ωB97M-V//ωB97X-D3(BJ) gives the gas-phase electron–SnH(NH2)3 collision process yielding the Sn(NH2)3⁺ fragment ion, a neutral H atom and 2 free electrons (remark: not checked against measurements; a structure keeps a stray imaginary mode) a 0 K thermochemical threshold energy of 9.54 eV.

ωB97M-V//ωB97X-D3(BJ) gives the gas-phase electron–CHClBr collision process yielding the CHCl⁺ fragment ion, a neutral Br atom and 2 free electrons (remark: not checked against measurements) a 0 K thermochemical threshold energy of 12.00 eV.

PBE0-D3(BJ)//ωB97X-D3(BJ) predicts that the gas-phase dissociative ionization e⁻ + SnHI → SnI⁺ + H + 2 e⁻ (remark: not checked against measurements) has a 0 K thermochemical threshold energy of 9.40 eV.

CCSD(T)//ωB97X-D3(BJ) predicts that the gas-phase electron–SiClBr2I collision process yielding the SiBr2I⁺ fragment ion, a neutral Cl atom and 2 free electrons (remark: not checked against measurements) has a 0 K thermochemical threshold energy of 11.85 eV.